YAgS2 (space group P-421m) by r²SCAN → electronic permittivity 6.90, ionic permittivity 9.79, refractive index 2.63, birefringence 0.132, reflectance below the gap 0.201, electronic polarisability 13.9 Å³ per formula unit